Computed values

With HSE06 hybrid DFT, we obtain for SrMg2InGe (I4mm) a near-Fermi-level density of states (DOS, window half-width ≈ 0.2 eV) of 0.220 states/eV per atom.